Calculated properties

According to mBEEF, Al2Fe5 (R-3m, no. 166) has a N(E) within ~0.2 eV of EF of 0.657 states/eV per atom, an electron spin polarization in an energy window around EF of -42.31 % and a largest atomic spin magnetic moment of 2.474 μB. At the revM11 level, SnTeS4 (P-1, no. 2) (+1% biaxial strain in the (100) plane) shows a calculated band gap of 6.01 eV.